Within GLLB-SC, tetragonal CaTiPb₂O₆ (P4mm) (biaxial ε∥ = -0.75%, (001) plane) is found to have an average electron effective mass of 0.46 m_e.